compound & symmetry & system & functional & result \\
\hline
FeMo$_{2}$Se$_{4}$ (iron molybdenum selenide) & P$\bar{1}$, triclinic & Fe-57 Moessbauer spectrometry & DFT (r2SCAN) & isomer shift against α-iron (Fe) 0.28 mm/s; quadrupole splitting (Fe) 0.39 mm/s; field gradient Vzz (Fe) 2.30 ×10²¹ V/m²; field gradient's asymmetry (Fe) 0.36 \\
RbCuFe$_{2}$Cl$_{8}$ (rubidium copper iron chloride) & C2/m, monoclinic & Fe-57 Moessbauer spectrometry & r2SCAN+rVV10 & isomer shift against α-iron (Fe) 0.38 mm/s; quadrupole splitting (Fe) -0.41 mm/s; field gradient Vzz (Fe) -2.42 ×10²¹ V/m²; field gradient's asymmetry (Fe) 0.34; spin moment in atomic sphere (Fe) 3.73 μB \\
filled skutterudite Fe$_{4}$TbP$_{12}$ & - & Fe-57 Moessbauer spectrometry & DFT (r2SCAN) & isomer shift against α-iron (Fe) 0.00 mm/s; quadrupole splitting (Fe) 0.61 mm/s; field gradient Vzz (Fe) 3.67 ×10²¹ V/m²; field gradient's asymmetry (Fe) 0.00 \\
CsFeInH6 & P312 & 57Fe Mössbauer spectrum & DFT (r2SCAN) & isomer shift against α-iron (Fe) 0.06 mm/s; quadrupole splitting (Fe) 0.08 mm/s; field gradient Vzz (Fe) 0.48 ×10²¹ V/m²; field gradient's asymmetry (Fe) 0.00 \\